Simulation summary

compound	symmetry	system	theory	remark	result
Ru interstitial in a-SiOCN with 11% H	-	charge +2, Fermi level at mid-gap, mean over cells' lowest sites	r2SCAN+rVV10 on r2SCAN geometries	not checked against measurements; the glass is a bond-switching model	solution energy (against bulk Ru) 6.17 eV; solution energy (against a free Ru atom) -0.50 eV
trigonal W2C (ditungsten carbide)	P-31m	carbon-site aluminum, the lowest of the inequivalent sites, rich limits set by the pure elements or spontaneous vacancies, ignoring other compounds	PBEsol on r2SCAN geometries	not checked against measurements	solution energy (W-rich, Al from bulk Al) 4.53 eV; solution energy (C-rich, Al from bulk Al) 4.74 eV
interstitial V in amorphous Ta4N5	-	relaxed from the largest voids, mean over sites	RPBE on r2SCAN geometries	not checked against measurements; a learned potential made the glass; the glass settled further at some sites	solution energy (against bulk V) 0.02 eV
ZrO2 in non-crystalline form	-	one Ar atom, at one cell's lowest site, centred 2.11 Å from the nearest atom of the undisturbed glass, closest contact Ar to O 2.64 Å	PBE0-D3(BJ) on r2SCAN+rVV10 geometries	not checked against measurements; a learned potential made the glass; bonds of the glass change	solution energy (from the free gas, negative if bound) 1.20 eV
TaC	Fm-3m	Mo on Ta's site, rich limits set by the pure elements or spontaneous vacancies, ignoring other compounds	optB86b-vdW on r2SCAN geometries	not checked against measurements	solution energy (Ta-rich, Mo from bulk Mo) 0.72 eV; solution energy (C-rich, Mo from bulk Mo) 0.12 eV
hexagonal Ti (titanium)	P6_3/mmc	nitrogen interstitial, most stable site, N next to 6 Ti, N taken from NH3 with release of H2	r²SCAN	this method missed its lab check on heats of solution	solution energy (without zero-point energy) -3.24 eV; solution energy (with zero-point energy) -3.66 eV
interstitial Rh in amorphous W36Si14N50	-	relaxed from the largest voids, mean over sites	r²SCAN	not checked against measurements; a learned potential made the glass; the glass settled further at some sites	solution energy (against bulk Rh) 0.44 eV
cubic AuAl2 (purple plague)	Fm-3m	fluorine interstitial, most stable site, F taken from HF with release of H2	RPBE on rescaled r2SCAN geometries	not checked against measurements	solution energy (without zero-point energy) 1.15 eV; solution energy (with zero-point energy from r2SCAN) 1.10 eV
cubic Ni3Al (trinickel aluminide)	Pm-3m	O bound to the Ni vacancy, O next to 4 Ni, including the vacancy's formation, O taken from O2 gas, removed Ni referred to the pure element	r2SCAN+rVV10 on rescaled r2SCAN geometries	not checked against measurements; run without spin, though r2SCAN would give the crystal moments	solution energy (without zero-point energy) -0.02 eV; solution energy (with zero-point energy from r2SCAN) 0.00 eV
hexagonal AlCTa2	P6_3/mmc	H bound to the Al vacancy, H next to 3 Ta, including the vacancy's formation, H taken from H2 gas, removed Al referred to the pure element	RPBE on rescaled r2SCAN geometries	not checked against measurements	solution energy (without zero-point energy) 2.06 eV; solution energy (with zero-point energy from r2SCAN) 2.13 eV
TiB2	P6/mmm	Co on B's site	RPBE on r2SCAN geometries	not checked against measurements; may not be converged with the cell's size	solution energy (against bulk Co and bulk B) 3.68 eV
Ir dissolved interstitially in a-SiCN:H with 39% H	-	charge +2, Fermi level at mid-gap, mean over cells' lowest sites	HSE06 on r2SCAN geometries	not checked against measurements; the glass is a bond-switching model; the glass settled further in some cells	solution energy (against a free Ir atom) -2.15 eV
tetragonal MoSi2 (molybdenum disilicide)	I4/mmm	tin interstitial	r²SCAN	not checked against measurements; may not be converged with the cell's size; a lower, disordered structure isn't counted; it pushes an atom of Si off its site	solution energy (against bulk Sn) 7.44 eV
cubic Al3Sc (scandium trialuminide)	Pm-3m	scandium-site hafnium	RPBE on r2SCAN geometries	not checked against measurements	solution energy (against bulk Hf and bulk Sc) 0.22 eV
borophosphosilicate glass with three B and two P to 14 Si (modelled as Si28B6P4O75)	-	one N2 molecule, at one cell's lowest site, centred 2.88 Å from the nearest atom of the undisturbed glass, closest contact N to O 2.84 Å	PBE0-D3(BJ) on r2SCAN+rVV10 geometries	not checked against measurements; the glass is a bond-switching model	solution energy (from the free gas, negative if bound) -0.20 eV
cubic PtAl2 (platinum dialuminide)	Fm-3m	O bound to the Al vacancy, O next to 3 Al, one Pt atom moved from its own site to a site of Al, including the vacancy's formation, O taken from O2 gas, removed Al referred to the pure element	PBEsol on rescaled r2SCAN geometries	not checked against measurements	solution energy (without zero-point energy) -0.21 eV; solution energy (with zero-point energy from r2SCAN) -0.18 eV
La interstitial in a-SiOCN with 11% H	-	charge +2, Fermi level at mid-gap, mean over cells' lowest sites	r²SCAN	not checked against measurements; the glass is a bond-switching model; charge or spin leaves the guest in some cells	solution energy (against bulk La) -0.04 eV; solution energy (against a free La atom) -3.97 eV
Ni2Al3	P-3m1	C trapped at a vacancy of Ni, C next to 4 Al, including the vacancy's formation, C taken from diamond, removed Ni referred to the pure element	RPBE on rescaled r2SCAN geometries	not checked against measurements	solution energy (without zero-point energy) 3.69 eV
an extra Zn atom in organosilicate glass (SiCOH) with one methyl group to each Si	-	charge 0, mean over cells' lowest sites	r²SCAN	not checked against measurements; the glass is a bond-switching model	solution energy (against bulk Zn) 1.40 eV; solution energy (against a free Zn atom) -0.07 eV
orthorhombic RhSi (rhodium silicide)	Pnma	B bound to the Si vacancy, B next to 6 Rh and 2 Si, including the vacancy's formation, B taken from α-rhombohedral B, removed Si referred to the pure element	RPBE on rescaled r2SCAN geometries	not checked against measurements	solution energy (without zero-point energy) 1.94 eV
amorphous silicon oxyfluoride (SiOF) whose F atomic fraction is 7% (represented by Si36F8O68)	-	one He atom, at one cell's lowest site, centred 3.01 Å from the nearest atom of the undisturbed glass, closest contact He to F 3.01 Å	r2SCAN+rVV10	not checked against measurements; the glass is a bond-switching model	solution energy (from the free gas, negative if bound) -0.04 eV; zero-point correction to the solution energy 0.01 eV
cubic TiC (titanium carbide)	Fm-3m	carbon-site silicon	PBEsol on r2SCAN geometries	not checked against measurements	solution energy (against bulk Si and diamond) 3.12 eV
trigonal Ta2N (ditantalum nitride)	P-31m	nitrogen-site nickel, the lowest of the inequivalent sites, rich limits set by the pure elements or spontaneous vacancies, ignoring other compounds	optB86b-vdW on r2SCAN geometries	not checked against measurements	solution energy (Ta-rich, Ni from bulk Ni) 2.41 eV; solution energy (N-rich, Ni from bulk Ni) 5.50 eV
an extra Mo atom in amorphous SiBCN with 8% H	-	charge 0, mean over cells' lowest sites	r2SCAN+rVV10 on r2SCAN geometries	not checked against measurements; the glass is a bond-switching model; the guest binds to a flaw of the glass in some cells; the glass settled further in some cells	solution energy (against bulk Mo) 0.38 eV; solution energy (against a free Mo atom) -5.61 eV
interstitial Ru in amorphous GeSe2	-	charge -1, Fermi level at mid-gap, mean over cells' lowest sites	HSE06 on r2SCAN geometries	not checked against measurements; a learned potential made the glass; the guest binds to a flaw of the glass in some cells; an electronic state is unsure	solution energy (against a free Ru atom) -5.52 eV
an extra Mo atom in borosilicate glass with four B to 15 Si	-	charge +1, Fermi level at mid-gap, mean over cells' lowest sites	HSE06 on r2SCAN geometries	not checked against measurements; the glass is a bond-switching model	solution energy (against a free Mo atom) -1.38 eV
an extra Cu atom in hydrogenated amorphous silicon carbonitride (SiCN:H) with 39% H	-	charge 0, mean over cells' lowest sites	DD-PBE0 on r2SCAN geometries	not checked against measurements; the glass is a bond-switching model	solution energy (against a free Cu atom) -1.07 eV
tetragonal TiAl3 (titanium trialuminide)	I4/mmm	aluminum-site silicon, the lowest of the inequivalent sites	r²SCAN	not checked against measurements	solution energy (against bulk Si and bulk Al) -0.15 eV
interstitial Ir in amorphous Ru50Ti50	-	relaxed from the largest voids, mean over sites	PBEsol on r2SCAN geometries	not checked against measurements; a learned potential made the glass	solution energy (against bulk Ir) -0.91 eV; solution energy at the easiest hop's saddle (against bulk Ir) 0.45 eV
orthorhombic TiSi2 (titanium disilicide)	Fddd	titanium-site lithium, rich limits set by the pure elements or spontaneous vacancies, ignoring other compounds	optB86b-vdW on r2SCAN geometries	not checked against measurements	solution energy (Ti-rich, Li from bulk Li) 2.63 eV; solution energy (Si-rich, Li from bulk Li) 0.98 eV
trigonal Ta2C (tantalum hemicarbide)	P-3m1	tantalum-site molybdenum, rich limits set by the pure elements or spontaneous vacancies, ignoring other compounds	r²SCAN	not checked against measurements	solution energy (Ta-rich, Mo from bulk Mo) 0.96 eV; solution energy (C-rich, Mo from bulk Mo) -0.14 eV
extra Al atom in densified amorphous SiO2	-	charge +2, Fermi level at mid-gap, mean over cells' lowest sites	r2SCAN+rVV10 on r2SCAN geometries	not checked against measurements; the glass is a bond-switching model	solution energy (against bulk Al) 2.12 eV; solution energy (against a free Al atom) -1.62 eV